Relaxed structures from a DFT study of interstitial H in amorphous In-Sn oxide (In:Sn = 5:1)

They can include metastable forms and reference structures, such as a clean host or a free molecule. Learned potentials proposed many of the starting structures, and made any amorphous part.

A periodic cell (HIn50O95Sn10, charge +1), relaxed in r2SCAN:
156
Lattice="12.693 0 0 0 12.693 0 0 0 12.693" pbc="T T T"
O 4.429 9.704 0.007
In 12.015 3.347 0.133
In 0.757 6.838 0.091
Sn 3.769 0.847 0.156
In 3.319 4.606 0.319
O 2.975 6.953 0.357
O 11.577 7.787 0.452
In 2.553 10.428 0.614
O 5.733 4.68 0.772
H 4.99 9.546 0.784
O 8.689 5.424 0.854
O 9.757 9.806 1.013
O 2.343 12.493 0.976
O 0.527 10.113 1.128
O 5.438 0.321 1.224
O 3.933 2.618 1.176
O 12.555 1.756 1.334
In 0.025 12.408 1.343
In 6.078 2.607 1.391
O 6.916 10.353 1.372
Sn 6.893 6.224 1.553
O 8.103 2.369 1.675
O 8.119 7.848 1.913
In 8.86 11.558 1.983
O 11.418 4.17 2.14
In 9.288 3.979 2.254
O 2.919 4.988 2.314
O 0.913 7.055 2.25
O 10.826 12.108 2.313
O 2.882 9.162 2.439
In 3.272 7.001 2.549
O 5.476 7.188 2.825
In 9.956 8.614 2.773
In 0.66 9.061 3.036
O 7.426 5.041 3.11
In 12.607 2.55 3.236
In 6.932 9.015 3.186
In 3.593 3.331 3.308
O 10.291 6.574 3.3
O 0.719 12.109 3.34
In 12.252 5.893 3.427
O 7.577 12.59 3.354
In 5.55 12.675 3.418
O 5.518 2.179 3.462
O 1.983 2.145 3.61
O 8.668 10.122 3.684
O 3.739 11.734 3.708
O 11.503 9.445 3.92
Sn 3.517 9.707 4.304
In 11.587 11.88 4.287
In 2.247 0.309 4.447
O 8.977 3.509 4.387
O 0.25 4.244 4.433
O 5.5 9.755 4.451
O 11.568 1.398 4.577
In 6.796 3.506 4.613
O 4.75 4.596 4.585
In 8.825 5.916 4.677
O 3.474 7.537 4.762
O 7.553 7.67 4.815
O 1.604 9.881 4.754
O 0.278 7.255 4.95
In 5.574 6.63 5.055
In 8.089 11.8 5.225
O 10.046 11.976 5.617
In 10.009 2.155 5.689
O 5.886 12.088 5.671
O 7.146 5.248 5.809
O 3.591 1.638 5.962
In 11.706 8.611 5.999
O 10.02 7.088 6.147
O 12.327 10.846 6.233
O 8.13 1.11 6.305
O 2.196 4.792 6.27
In 1.857 6.884 6.344
In 4.022 3.789 6.418
O 10.922 3.994 6.378
Sn 0.274 4.128 6.43
O 3.595 10.082 6.382
O 1.772 12.497 6.44
O 6.008 2.915 6.542
Sn 5.618 10.187 6.505
O 7.637 10.253 6.691
Sn 1.554 10.517 6.732
O 5.809 8.127 6.781
In 8.254 8.146 6.833
In 5.503 0.95 6.947
O 0.66 2.368 7.33
O 0.958 8.63 7.31
In 10.757 11.542 7.5
O 10.484 1.233 7.625
O 4.899 5.461 7.582
O 12.675 5.787 7.558
O 10.548 9.408 7.589
Sn 2.418 1.268 7.698
In 10.406 5.587 7.687
In 6.857 4.479 7.839
O 8.296 6.083 8.074
Sn 8.53 1.204 8.323
O 2.758 6.872 8.342
O 3.494 2.873 8.35
O 8.478 3.22 8.426
In 4.697 7.657 8.428
O 4.029 0.252 8.521
O 5.494 10.429 8.527
O 1.881 10.766 8.748
O 6.632 0.718 8.774
O 9.011 11.901 8.825
In 11.968 1.885 8.91
O 8.328 8.676 8.895
O 11.232 3.982 9.187
In 3.558 4.87 9.201
In 7.481 10.545 9.175
O 11.742 12.293 9.276
In 1.615 8.498 9.415
O 1.413 0.912 9.512
O 5.682 3.673 9.524
O 10.84 6.721 9.479
In 10.518 8.754 9.576
O 1.581 4.225 9.651
In 12.622 5.548 9.818
In 3.873 11.092 9.767
In 5.164 1.661 9.968
In 7.876 6.929 9.975
O 5.809 6.993 10.012
O 3.67 8.858 10.032
O 9.297 1.425 10.343
In 9.509 3.656 10.251
Sn 0.629 11.548 10.277
O 12.616 9.574 10.358
Sn 1.601 2.619 10.796
O 8.086 5.037 10.836
O 1.127 6.998 10.75
In 10.111 12.218 10.836
O 12.366 2.185 10.992
O 10.002 10.191 10.971
O 4.145 5.276 11.21
O 7.015 10.221 11.172
O 3.461 2.06 11.252
O 2.311 11.161 11.288
O 4.841 12.499 11.294
In 6.172 4.48 11.368
O 9.13 7.731 11.438
In 4.507 7.618 11.659
O 6.472 2.328 11.905
O 11.974 5.334 11.998
O 12.062 11.901 11.975
O 9.962 3.268 12.297
In 8.503 1.795 12.409
O 1.495 3.714 12.493
In 10.183 6.303 12.486
In 11.498 9.77 12.463
In 6.404 11.679 12.496
O 8.518 12.42 12.602
O 6.358 7.396 12.66
In 7.976 8.99 12.662

A periodic cell (HIn50O95Sn10, charge +1), relaxed in HSE06:
156
Lattice="12.693 0 0 0 12.693 0 0 0 12.693" pbc="T T T"
In 12.01 3.339 0.138
In 0.761 6.842 0.071
Sn 3.794 0.846 0.159
In 3.314 4.6 0.299
O 2.959 6.945 0.33
O 11.606 7.802 0.392
In 2.549 10.443 0.593
H 4.988 9.562 0.741
O 5.772 4.676 0.75
O 8.723 5.449 0.867
O 9.755 9.781 1.022
O 2.365 12.495 0.957
O 0.539 10.138 1.145
O 5.451 0.323 1.228
O 3.958 2.622 1.16
O 12.532 1.758 1.356
In 6.097 2.618 1.387
O 6.9 10.343 1.356
In 0.023 12.418 1.357
Sn 6.903 6.226 1.538
O 8.117 2.401 1.679
O 8.103 7.85 1.921
In 8.872 11.536 1.997
O 11.407 4.165 2.15
In 9.288 4.005 2.274
O 2.971 5.006 2.286
O 0.897 7.058 2.251
O 10.837 12.069 2.324
O 2.888 9.17 2.431
In 3.278 7.02 2.518
O 5.469 7.182 2.809
In 9.934 8.612 2.8
In 0.662 9.06 3.027
O 7.416 5.058 3.102
In 6.915 9.021 3.175
In 12.597 2.545 3.256
In 3.598 3.344 3.286
O 10.284 6.58 3.33
In 5.563 0.003 3.418
O 5.527 2.198 3.447
In 12.242 5.901 3.44
O 0.705 12.201 3.365
O 7.576 12.557 3.364
O 1.988 2.178 3.627
O 8.653 10.106 3.669
O 3.754 11.765 3.721
O 11.513 9.406 3.917
Sn 3.518 9.726 4.287
In 11.583 11.918 4.302
O 8.957 3.563 4.412
O 0.2 4.242 4.449
O 5.492 9.757 4.445
In 2.266 0.338 4.456
O 11.491 1.42 4.564
In 6.774 3.539 4.61
O 4.727 4.596 4.591
In 8.801 5.925 4.687
O 3.475 7.549 4.743
O 1.611 9.893 4.729
O 7.526 7.668 4.807
In 5.561 6.642 5.01
O 0.258 7.231 4.988
In 8.091 11.809 5.244
O 10.047 11.866 5.625
In 9.997 2.213 5.719
O 5.9 12.098 5.69
O 7.105 5.271 5.809
O 3.589 1.645 5.972
In 11.711 8.623 5.998
O 2.18 4.815 6.25
O 9.98 7.106 6.168
O 12.351 10.858 6.222
O 8.186 1.106 6.301
In 1.877 6.899 6.324
In 4.009 3.802 6.419
O 10.916 4.016 6.411
Sn 0.266 4.155 6.441
O 3.597 10.112 6.352
O 1.789 12.512 6.439
O 6.004 2.909 6.523
Sn 5.611 10.191 6.501
O 7.621 10.226 6.672
Sn 1.566 10.532 6.717
O 5.779 8.129 6.783
In 8.191 8.116 6.827
In 5.476 0.955 6.955
O 0.65 2.394 7.323
O 1.006 8.642 7.291
In 10.782 11.532 7.505
O 10.496 1.228 7.64
O 4.899 5.426 7.638
O 12.655 5.778 7.594
O 10.643 9.413 7.63
Sn 2.407 1.289 7.698
In 10.401 5.612 7.699
In 6.846 4.442 7.841
O 8.279 6.048 8.082
Sn 8.54 1.177 8.32
O 3.452 2.909 8.311
O 2.761 6.854 8.327
O 8.463 3.184 8.432
In 4.697 7.606 8.426
O 4.021 0.287 8.539
O 5.502 10.471 8.516
O 6.637 0.721 8.744
O 1.886 10.782 8.731
O 9.01 11.878 8.814
In 11.977 1.897 8.913
O 8.343 8.658 8.874
O 11.215 3.974 9.21
In 3.532 4.85 9.213
In 7.485 10.515 9.169
O 11.752 12.28 9.282
In 1.623 8.479 9.395
O 1.399 0.938 9.491
O 5.681 3.609 9.534
O 10.82 6.712 9.504
In 10.536 8.745 9.582
O 1.573 4.216 9.695
In 3.865 11.088 9.749
In 12.605 5.529 9.83
In 5.191 1.616 9.992
In 7.885 6.912 9.97
O 5.824 7.032 10.021
O 3.665 8.848 10.005
In 9.488 3.632 10.243
Sn 0.628 11.519 10.267
O 9.282 1.388 10.351
O 12.649 9.565 10.351
O 1.105 6.99 10.726
Sn 1.601 2.598 10.809
O 8.067 5.015 10.822
In 10.125 12.203 10.815
O 12.374 2.18 10.997
O 10.041 10.184 10.968
O 3.454 2.018 11.245
O 4.161 5.255 11.203
O 7.059 10.249 11.177
O 2.315 11.174 11.267
O 4.864 12.489 11.31
In 6.173 4.436 11.358
O 9.1 7.719 11.449
In 4.511 7.621 11.651
O 6.5 2.302 11.923
O 11.98 5.329 12.023
O 12.074 11.888 11.977
O 9.969 3.25 12.27
In 8.53 1.787 12.433
O 1.506 3.678 12.505
In 10.2 6.324 12.48
In 11.496 9.79 12.483
In 6.446 11.701 12.499
O 8.534 12.424 12.642
O 6.341 7.411 12.679
In 7.962 8.982 12.671
O 4.391 9.671 12.68

A periodic cell (HIn50O95Sn10, charge -1), relaxed in r2SCAN:
156
Lattice="12.693 0 0 0 12.693 0 0 0 12.693" pbc="T T T"
O 4.393 9.822 0.005
Sn 3.699 0.772 0.15
In 12.027 3.35 0.111
In 3.335 4.603 0.266
O 3.218 6.833 0.282
O 11.672 7.807 0.357
In 2.432 10.295 0.489
O 5.766 4.709 0.683
O 8.758 5.452 0.831
O 2.321 12.392 1.011
O 3.923 2.587 1.127
O 9.851 9.806 1.098
O 5.373 0.241 1.214
O 12.561 1.765 1.334
In 6.052 2.61 1.311
O 0.407 10.248 1.357
O 7.091 10.394 1.417
In 0.047 12.416 1.412
Sn 6.949 6.245 1.482
O 8.069 2.382 1.659
O 8.18 7.854 1.937
In 8.896 11.619 1.968
O 11.419 4.165 2.118
In 9.294 3.966 2.209
O 0.966 7.033 2.16
O 2.946 4.996 2.279
O 10.839 12.149 2.401
In 3.345 7.007 2.479
O 2.855 9.112 2.45
O 5.524 7.193 2.791
In 9.95 8.659 2.881
O 7.447 5.069 3.062
In 0.655 8.979 3.091
In 6.934 9.027 3.142
In 12.619 2.494 3.26
In 3.62 3.357 3.267
In 12.296 5.869 3.317
O 10.344 6.603 3.311
In 5.575 0.008 3.388
O 5.523 2.21 3.406
O 0.692 12.376 3.449
O 7.598 12.639 3.364
O 2.016 2.203 3.628
O 8.647 10.154 3.72
O 3.773 11.758 3.719
O 11.512 9.461 4.009
Sn 3.526 9.735 4.26
O 8.97 3.538 4.36
O 0.253 4.25 4.4
O 5.509 9.724 4.447
In 11.598 11.925 4.359
In 2.329 0.371 4.481
O 11.484 1.449 4.603
In 6.799 3.542 4.552
O 4.767 4.634 4.564
In 8.846 5.931 4.649
O 3.506 7.542 4.745
O 1.614 9.973 4.715
O 0.321 7.292 4.848
O 7.577 7.691 4.815
In 5.61 6.67 5.024
In 8.093 11.788 5.218
In 9.965 2.216 5.728
O 10.038 11.91 5.664
O 5.894 12.082 5.666
O 7.159 5.264 5.789
O 3.629 1.654 5.936
In 11.718 8.588 6.029
In 1.91 6.921 6.242
O 10.016 7.093 6.151
O 8.137 1.093 6.316
O 10.907 4.043 6.346
O 2.212 4.826 6.264
O 12.338 10.87 6.284
In 4.06 3.818 6.395
Sn 0.269 4.171 6.396
O 3.603 10.078 6.352
O 6.034 2.914 6.472
Sn 5.622 10.179 6.504
O 1.815 12.52 6.451
O 7.636 10.248 6.705
Sn 1.571 10.54 6.703
O 5.815 8.116 6.805
In 5.548 0.958 6.948
In 8.257 8.152 6.869
O 0.646 2.387 7.231
O 0.972 8.629 7.237
O 12.651 5.816 7.52
In 10.751 11.511 7.541
O 10.505 1.221 7.618
O 10.546 9.371 7.624
Sn 2.43 1.329 7.67
O 4.919 5.435 7.657
In 10.374 5.586 7.69
In 6.889 4.445 7.814
O 8.262 6.116 8.097
Sn 8.559 1.187 8.334
O 3.47 2.955 8.283
O 8.57 3.222 8.314
O 2.768 6.905 8.253
O 4.046 0.312 8.502
In 4.73 7.611 8.469
O 5.488 10.457 8.519
O 1.88 10.754 8.712
O 6.681 0.594 8.751
In 11.995 1.911 8.878
O 8.28 8.697 8.943
O 9.049 11.879 8.874
In 3.324 4.931 9.101
O 11.191 3.973 9.172
In 7.456 10.601 9.211
O 11.723 12.298 9.298
O 1.369 0.962 9.415
O 5.913 3.431 9.431
In 1.619 8.489 9.368
O 10.831 6.719 9.46
O 1.432 4.12 9.557
In 10.498 8.748 9.633
In 3.844 11.126 9.727
In 12.564 5.518 9.819
In 5.25 1.555 10.029
In 7.831 6.943 10.033
O 3.678 8.89 9.973
O 5.742 6.945 10.129
In 9.47 3.643 10.247
Sn 0.614 11.541 10.242
O 9.27 1.446 10.318
O 12.627 9.556 10.286
O 1.237 6.871 10.602
Sn 1.602 2.587 10.79
O 8.036 5.018 10.805
In 10.148 12.227 10.905
O 12.359 2.153 10.986
O 4.055 4.86 11.042
O 10.033 10.173 11.052
O 3.422 1.912 11.206
In 6.102 4.427 11.238
O 7.043 10.195 11.21
O 2.311 11.374 11.223
O 4.85 12.451 11.267
O 9.189 7.705 11.423
In 4.629 7.936 11.76
O 6.474 2.288 11.896
O 12.022 5.333 11.97
O 12.124 11.878 11.983
O 9.956 3.256 12.297
H 1.66 8.818 12.337
In 8.504 1.749 12.409
O 1.509 3.668 12.475
In 10.281 6.323 12.499
In 11.563 9.815 12.541
O 6.503 7.488 12.635
In 5.936 11.239 12.624
O 8.855 12.448 12.629
In 0.93 7.049 12.659
In 8.152 9.057 12.661

A periodic cell (HIn50O95Sn10, charge -1), relaxed in HSE06:
156
Lattice="12.693 0 0 0 12.693 0 0 0 12.693" pbc="T T T"
In 12.018 3.342 0.115
Sn 3.718 0.784 0.151
In 3.321 4.606 0.248
O 3.195 6.844 0.266
O 11.676 7.816 0.3
In 2.424 10.311 0.462
O 5.801 4.705 0.675
O 8.778 5.473 0.846
O 2.324 12.4 0.969
O 3.952 2.593 1.117
O 9.829 9.77 1.109
O 5.366 0.22 1.212
In 6.074 2.63 1.312
O 12.528 1.763 1.352
O 0.419 10.258 1.372
O 7.082 10.389 1.411
In 0.048 12.421 1.424
Sn 6.954 6.244 1.485
O 8.085 2.406 1.659
O 8.161 7.85 1.958
In 8.903 11.594 1.974
O 11.407 4.165 2.125
In 9.292 3.988 2.229
O 0.94 7.041 2.163
O 2.996 5.014 2.255
O 10.852 12.092 2.411
In 3.357 7.025 2.455
O 2.867 9.115 2.45
O 5.518 7.185 2.793
In 9.931 8.648 2.907
O 7.438 5.074 3.062
In 0.661 8.982 3.088
In 6.927 9.033 3.146
In 3.628 3.368 3.248
In 12.616 2.488 3.273
In 12.281 5.872 3.331
O 10.332 6.599 3.345
In 5.585 0.022 3.379
O 5.535 2.223 3.392
O 7.597 12.606 3.366
O 0.68 12.444 3.465
O 2.026 2.227 3.627
O 8.639 10.141 3.713
O 3.783 11.787 3.729
O 11.52 9.411 4.007
Sn 3.532 9.756 4.248
O 8.953 3.575 4.385
O 0.209 4.245 4.412
O 5.504 9.737 4.44
In 11.594 11.961 4.371
In 2.339 0.397 4.483
O 11.427 1.465 4.583
In 6.784 3.56 4.559
O 4.749 4.627 4.571
In 8.826 5.929 4.668
O 3.515 7.553 4.739
O 1.625 9.981 4.696
O 7.556 7.683 4.816
O 0.317 7.267 4.877
In 5.6 6.674 4.998
In 8.098 11.795 5.229
O 10.041 11.837 5.67
O 5.909 12.093 5.683
In 9.962 2.254 5.751
O 7.123 5.276 5.791
O 3.623 1.668 5.944
In 11.731 8.588 6.026
O 2.196 4.849 6.236
In 1.941 6.936 6.221
O 9.988 7.105 6.172
O 8.186 1.092 6.311
O 3.61 10.112 6.326
O 12.358 10.888 6.266
In 4.046 3.833 6.397
O 10.902 4.059 6.372
Sn 0.262 4.198 6.404
O 1.828 12.537 6.442
O 6.026 2.909 6.464
Sn 5.62 10.188 6.502
O 7.626 10.223 6.68
Sn 1.579 10.557 6.686
O 5.789 8.125 6.806
In 8.212 8.128 6.86
In 5.521 0.963 6.953
O 0.641 2.418 7.229
O 1.019 8.638 7.212
In 10.771 11.501 7.545
O 10.518 1.218 7.633
O 12.629 5.803 7.559
O 10.632 9.375 7.648
Sn 2.419 1.349 7.667
O 4.922 5.414 7.694
In 10.376 5.603 7.704
In 6.878 4.415 7.821
O 8.251 6.084 8.094
O 2.777 6.881 8.248
Sn 8.567 1.163 8.33
O 3.436 2.985 8.253
O 8.55 3.191 8.326
O 4.037 0.341 8.508
In 4.732 7.58 8.465
O 5.502 10.497 8.511
O 6.68 0.618 8.725
O 1.884 10.775 8.685
In 12.003 1.919 8.881
O 8.304 8.68 8.918
O 9.042 11.857 8.862
In 3.329 4.917 9.125
O 11.18 3.964 9.19
In 7.466 10.564 9.215
In 1.634 8.466 9.341
O 11.733 12.283 9.305
O 1.363 0.998 9.396
O 5.891 3.406 9.448
O 10.809 6.707 9.491
O 1.446 4.131 9.609
In 10.535 8.74 9.629
In 3.83 11.13 9.699
In 12.552 5.502 9.839
O 3.674 8.888 9.943
In 5.268 1.526 10.041
In 7.852 6.925 10.013
O 5.773 7.014 10.127
In 9.457 3.613 10.239
O 12.654 9.529 10.23
Sn 0.601 11.486 10.232
O 9.259 1.414 10.318
O 1.207 6.879 10.598
Sn 1.6 2.572 10.797
O 8.028 4.999 10.787
In 10.154 12.21 10.899
O 12.366 2.152 10.99
O 10.08 10.16 11.039
O 4.089 4.891 11.053
O 3.421 1.904 11.208
In 6.119 4.387 11.248
O 7.08 10.226 11.225
O 2.302 11.359 11.189
O 4.842 12.445 11.271
O 9.149 7.696 11.439
In 4.622 7.93 11.747
O 6.5 2.268 11.913
O 12.013 5.321 11.983
O 12.138 11.844 11.982
O 9.957 3.24 12.271
H 1.643 8.845 12.319
In 8.53 1.736 12.429
O 1.517 3.637 12.487
In 10.282 6.329 12.478
In 0.927 7.079 12.65
In 11.539 9.83 12.584
In 5.913 11.216 12.622
O 6.467 7.499 12.674
In 8.12 9.032 12.68
O 4.375 9.813 12.675
O 8.928 12.457 12.656

A periodic cell (HIn50O95Sn10, charge +1), relaxed in r2SCAN:
156
Lattice="12.693 0 0 0 12.693 0 0 0 12.693" pbc="T T T"
Sn 3.75 0.864 0.148
In 11.997 3.327 0.121
In 0.761 6.786 0.064
O 6.142 7.522 0.102
In 3.328 4.618 0.283
O 2.949 6.941 0.322
O 11.605 7.771 0.359
H 5.9 8.296 0.641
In 2.599 10.399 0.579
O 5.801 4.725 0.73
O 8.707 5.41 0.831
O 2.332 12.479 0.934
O 3.97 2.641 1.146
O 9.98 9.871 1.099
O 0.586 10.105 1.147
O 5.377 0.226 1.207
O 12.605 1.76 1.316
O 7.116 10.377 1.345
In 6.097 2.621 1.357
In 0.064 12.407 1.354
Sn 6.973 6.222 1.574
O 8.101 2.334 1.658
O 8.157 7.893 1.811
In 8.939 11.648 1.982
O 11.419 4.153 2.127
In 9.3 3.936 2.223
O 0.909 7.025 2.219
O 2.982 5.006 2.283
O 2.889 9.127 2.443
O 10.886 12.195 2.379
In 3.317 7.012 2.52
O 5.536 7.188 2.813
In 9.97 8.622 2.809
In 0.682 9.02 3.037
O 7.473 5.027 3.108
In 6.992 9.043 3.149
In 12.631 2.534 3.225
In 3.627 3.35 3.291
O 10.302 6.576 3.292
O 5.539 2.189 3.426
In 12.258 5.877 3.401
O 0.768 12.145 3.353
O 7.599 12.612 3.351
In 5.572 12.684 3.392
O 2.022 2.163 3.564
O 8.707 10.15 3.684
O 3.765 11.732 3.693
O 11.538 9.437 3.936
Sn 3.545 9.714 4.277
In 11.647 11.906 4.323
In 2.302 0.341 4.437
O 8.994 3.475 4.365
O 0.252 4.237 4.417
O 5.534 9.739 4.423
O 11.629 1.42 4.62
In 6.822 3.491 4.606
O 4.783 4.611 4.572
In 8.869 5.894 4.689
O 3.515 7.532 4.747
O 1.627 9.876 4.735
O 7.608 7.674 4.785
O 0.301 7.244 4.919
In 5.627 6.647 5.026
In 8.11 11.816 5.217
O 10.066 12.006 5.617
In 10.027 2.148 5.686
O 5.898 12.092 5.651
O 7.173 5.24 5.796
O 3.604 1.643 5.927
In 11.729 8.598 5.99
O 2.196 4.801 6.236
O 10.042 7.085 6.153
O 12.337 10.855 6.234
O 8.137 1.113 6.31
In 1.903 6.893 6.283
In 4.032 3.805 6.391
O 10.908 4.016 6.362
Sn 0.266 4.148 6.415
O 3.615 10.085 6.355
O 1.784 12.515 6.416
O 6.012 2.915 6.523
Sn 5.636 10.189 6.48
O 7.654 10.268 6.682
Sn 1.57 10.532 6.691
O 5.841 8.127 6.766
In 8.284 8.169 6.826
In 5.515 0.95 6.938
O 0.645 2.387 7.316
O 0.975 8.629 7.259
In 10.763 11.546 7.498
O 10.496 1.239 7.618
O 4.927 5.462 7.604
O 12.655 5.791 7.564
O 10.558 9.404 7.574
Sn 2.412 1.296 7.669
In 10.392 5.582 7.703
In 6.867 4.465 7.828
O 8.279 6.113 8.058
Sn 8.55 1.201 8.329
O 3.458 2.918 8.282
O 2.755 6.845 8.299
O 8.485 3.226 8.409
In 4.705 7.621 8.391
O 4.031 0.29 8.499
O 5.486 10.456 8.499
O 1.86 10.787 8.697
O 6.656 0.661 8.758
O 9.052 11.891 8.847
In 11.962 1.908 8.906
O 8.332 8.721 8.901
O 11.202 3.988 9.197
In 3.514 4.863 9.171
In 7.458 10.607 9.151
In 1.576 8.489 9.348
O 11.728 12.3 9.285
O 1.413 0.927 9.488
O 5.684 3.597 9.491
O 10.812 6.726 9.508
O 1.551 4.212 9.645
In 10.518 8.766 9.562
In 3.829 11.104 9.706
In 12.607 5.546 9.808
In 7.845 6.961 9.947
O 3.619 8.873 9.905
In 5.212 1.592 9.999
O 5.781 7.079 10.066
Sn 0.638 11.572 10.24
O 9.296 1.439 10.316
In 9.477 3.65 10.268
O 12.593 9.582 10.299
O 1.137 6.998 10.716
Sn 1.597 2.615 10.798
O 8.044 5.054 10.798
In 10.153 12.213 10.881
O 12.364 2.171 10.99
O 10.005 10.136 11.053
O 3.468 2.075 11.234
O 4.143 5.265 11.166
O 7.074 10.301 11.166
O 2.29 11.138 11.238
In 6.15 4.434 11.321
O 4.77 12.474 11.269
O 9.039 7.691 11.47
In 4.347 7.709 11.579
O 6.474 2.303 11.894
O 11.967 5.307 11.976
O 12.125 11.882 11.966
O 9.935 3.249 12.309
In 8.504 1.714 12.396
In 11.648 9.767 12.445
O 1.497 3.729 12.486
In 10.188 6.306 12.453
In 8.367 9.326 12.53
O 4.41 9.685 12.645
In 5.891 11.22 12.589
O 8.888 12.417 12.621

A periodic cell (HIn50O95Sn10, charge +1), relaxed in HSE06:
156
Lattice="12.693 0 0 0 12.693 0 0 0 12.693" pbc="T T T"
In 0.764 6.8 0.044
Sn 3.775 0.866 0.148
In 11.988 3.316 0.126
O 6.119 7.522 0.121
In 3.318 4.61 0.252
O 2.941 6.946 0.283
O 11.629 7.783 0.296
In 2.592 10.43 0.553
O 5.845 4.731 0.701
H 5.911 8.296 0.665
O 8.75 5.431 0.853
O 2.338 12.495 0.907
O 4.002 2.646 1.128
O 9.983 9.835 1.101
O 5.367 0.191 1.206
O 0.602 10.123 1.156
O 12.565 1.763 1.346
O 7.126 10.362 1.321
In 6.123 2.663 1.354
In 0.063 12.421 1.37
Sn 6.99 6.224 1.558
O 8.118 2.365 1.666
O 8.143 7.886 1.833
In 8.955 11.618 1.991
O 11.414 4.15 2.143
In 9.307 3.959 2.249
O 3.04 5.029 2.244
O 0.895 7.03 2.217
O 2.904 9.136 2.43
O 10.905 12.132 2.392
In 3.336 7.034 2.48
O 5.532 7.183 2.798
In 9.959 8.611 2.828
In 0.688 9.023 3.021
O 7.455 5.036 3.1
In 6.99 9.047 3.145
In 12.626 2.536 3.249
In 3.632 3.368 3.263
O 10.297 6.575 3.33
In 5.586 0.011 3.378
O 5.55 2.209 3.405
In 12.253 5.883 3.417
O 0.756 12.233 3.379
O 7.6 12.571 3.353
O 2.03 2.198 3.577
O 8.704 10.13 3.667
O 3.781 11.766 3.707
O 11.553 9.376 3.934
Sn 3.549 9.741 4.254
In 11.645 11.951 4.343
In 2.321 0.374 4.445
O 8.975 3.536 4.396
O 0.22 4.239 4.441
O 5.529 9.744 4.412
O 11.545 1.444 4.6
In 6.801 3.521 4.603
O 4.752 4.609 4.58
In 8.845 5.899 4.703
O 3.52 7.544 4.727
O 1.637 9.881 4.708
O 7.581 7.669 4.785
In 5.615 6.657 4.984
O 0.287 7.206 4.966
In 8.113 11.825 5.232
O 10.066 11.893 5.629
In 10.017 2.214 5.723
O 5.914 12.101 5.667
O 7.129 5.261 5.797
O 3.598 1.659 5.942
In 11.737 8.598 5.991
O 2.184 4.835 6.246
O 10.001 7.1 6.181
O 12.361 10.87 6.218
O 8.194 1.111 6.3
In 1.942 6.923 6.251
O 3.618 10.12 6.319
In 4.021 3.818 6.398
O 10.906 4.044 6.393
Sn 0.26 4.188 6.436
O 1.8 12.532 6.415
O 6.006 2.905 6.501
Sn 5.629 10.193 6.473
O 7.636 10.238 6.664
Sn 1.58 10.549 6.672
O 5.806 8.128 6.767
In 8.22 8.133 6.824
In 5.487 0.953 6.942
O 1.023 8.643 7.237
O 0.636 2.419 7.312
In 10.786 11.533 7.507
O 10.51 1.232 7.631
O 12.619 5.786 7.616
O 10.66 9.406 7.617
Sn 2.398 1.319 7.671
O 4.924 5.427 7.668
In 10.378 5.6 7.725
In 6.857 4.425 7.83
O 8.254 6.082 8.069
Sn 8.559 1.174 8.322
O 3.419 2.954 8.262
O 2.763 6.845 8.282
O 8.483 3.194 8.395
In 4.712 7.584 8.399
O 4.02 0.32 8.507
O 5.487 10.483 8.485
O 6.66 0.656 8.721
O 1.859 10.802 8.678
O 9.049 11.868 8.834
In 11.966 1.922 8.909
O 8.344 8.7 8.884
In 7.462 10.579 9.135
O 11.177 3.98 9.222
In 3.455 4.868 9.172
In 1.58 8.473 9.328
O 11.728 12.285 9.298
O 1.394 0.947 9.465
O 5.722 3.513 9.494
O 10.775 6.715 9.55
In 10.537 8.756 9.566
O 1.527 4.202 9.685
In 3.816 11.11 9.68
In 12.576 5.526 9.829
In 7.846 6.943 9.95
O 3.612 8.872 9.891
In 5.238 1.546 10.013
O 5.787 7.123 10.083
Sn 0.631 11.547 10.231
O 9.269 1.407 10.317
In 9.447 3.619 10.258
O 12.62 9.575 10.299
O 1.11 6.99 10.689
Sn 1.597 2.592 10.807
O 8.025 5.031 10.785
In 10.153 12.2 10.876
O 12.371 2.166 10.994
O 4.152 5.213 11.143
O 10.028 10.121 11.051
O 3.458 2.032 11.227
O 7.106 10.334 11.16
O 2.292 11.157 11.213
In 6.147 4.388 11.302
O 4.781 12.463 11.269
O 8.994 7.674 11.496
In 4.358 7.75 11.579
O 6.498 2.277 11.924
O 11.977 5.302 12.007
O 12.137 11.868 11.968
O 9.94 3.231 12.28
In 8.528 1.703 12.423
In 10.202 6.32 12.439
O 1.507 3.685 12.498
In 8.383 9.339 12.517
In 11.654 9.785 12.459
O 4.394 9.699 12.635
In 5.89 11.203 12.582
O 8.948 12.424 12.648
